amorphous SiO2 with 4.1 Si-CH3 per nm², etch step (*O)3Si(CH3) + HF(g) + HF(g) → (*O)2SiF(CH3) + *OH + HF(g) (HF breaking the Si-O back bond, with a second HF as the proton's relay), at the Si that starts bonded to O at 1.61, O at 1.64, O at 1.66 and C at 1.84 Å, whose 1.66 Å bond breaks, 1.45 nm² cell
functional: r²SCAN+rVV10
remark: this method missed its lab check on barriers; may include the release of crowding strain; one patch of a glass that a learned potential made; one site of one small amorphous model
activation barrier relative to the adsorbed reactants: 1.03 eV
transition state energy E_TS referenced to the free reactants: 0.05 eV
E_a,rev (from adsorbed products): 2.11 eV

a-Si3N4 slab terminated by NH2 (4.3 nm⁻²) and NH (4.3 nm⁻²), reaction C2H5S2* → C2H4S + S* + H* at a full inhibitor layer of 1,2-ethanedithiol (bound by ethanedithiol + NH2* → C2H5S2* + NH3; 3.4 per nm²), 1.16 nm² cell
functional: ωB97M-V//r²SCAN+rVV10
remark: r2SCAN+rVV10 missed its lab check on layers' densities and losses; its edge-sharing tetrahedra may be unusually reactive; one patch of a glass that a learned potential made; other bonds change too; the reference surface relaxed to a lower form; the slab has a lower form
activation barrier: 2.55 eV
energy of reaction to the adsorbed products: 1.09 eV
reaction energy to the separated products: 1.72 eV
energy cost of desorbing the volatile by-product: 0.63 eV

clean TiN(100) surface, reaction SiMe2(NMe2)2 → C6H17N2Si* + H* (by C-H scission, on the surface's metal atoms; SiMe2(NMe2)2 = bis(dimethylamino)dimethylsilane), 1.16 nm² cell
functional: r²SCAN+rVV10
remark: this method missed its lab check on barriers
activation energy from the adsorbed state: 1.57 eV
ΔE_TS (vs. separated reactants): 0.14 eV

otherwise H-covered Si(110), reaction SiH2Cl* → SiH* + HCl(g) (elimination from an adsorbed fragment; the group's Cl leaves with one of its own H atoms) at two bonded surface atoms (Ge-SiH2Cl and Ge-H), 1.25 nm² cell
functional: ωB97M-V//r²SCAN+rVV10
remark: not checked against measurements
activation energy: 3.10 eV
E_a,rev (from adsorbed products): 0.23 eV
energetic span of the reaction path, desorption included (largest rise from any state to a later one): 3.10 eV

non-crystalline Ta2O5 with 4.7 surface OH groups per square nanometer, reaction O-H* + Hf(OtBu)4 → O-Hf(OtBu)3* + tBuOH (Hf(OtBu)4 = tetrakis(tert-butoxo)hafnium), 1.27 nm² cell
functional: optB88-vdW//r²SCAN+rVV10
remark: r2SCAN+rVV10 missed its lab check on barriers; a higher saddle may lie on the way; a lower path may exist; crowded by its periodic images; one patch of a glass that a learned potential made; the slab has a lower form
activation energy from the adsorbed state: 0.22 eV
ΔE_TS (vs. separated reactants): -2.45 eV

Si(111) with every top Si atom bearing a single H, etch step (*Si)2SiF2 → the surface without it + SiF2(g) (SiF2 leaving; once the site has reacted with 1 HF), 1.15 nm² cell
functional: HSE06-D3(BJ)//r²SCAN+rVV10
remark: r2SCAN+rVV10 missed its lab check on barriers; no saddle was found
activation energy: 3.26 eV

H/Ge(110), reaction SiH2Cl2(g) + H* → SiHCl2* + H2(g) (exchange with a surface group; the two bonds swap partners) at a surface Ge atom, 1.36 nm² cell
functional: RPBE//r²SCAN+rVV10
remark: not checked against measurements
activation barrier relative to the adsorbed state: 2.35 eV
relative energy of the transition state (zero = separated reactants): 2.48 eV
E_a,rev (from adsorbed products): 2.30 eV
energetic span of the reaction path, desorption included (largest rise from any state to a later one): 2.48 eV

non-crystalline HfO2 with 6.7 surface OH groups per square nanometer, reaction C3H9Si* + H2O → C3H10OSi + H* at a full inhibitor layer of chlorotrimethylsilane (bound by SiMe3Cl + H* → SiC3H9* + HCl; 2.5 per nm²), 1.19 nm² cell
functional: ωB97M-V//r²SCAN+rVV10
remark: r2SCAN+rVV10 missed its lab check on layers' densities and losses; one patch of a glass that a learned potential made
activation energy from the adsorbed state: 2.18 eV
ΔE_TS (vs. separated reactants): 1.16 eV
E(adsorbed products) − E(separated reactants): -0.34 eV
ΔE_rxn (separated reactants → separated products): 0.51 eV
energy cost of desorbing the volatile by-product: 0.85 eV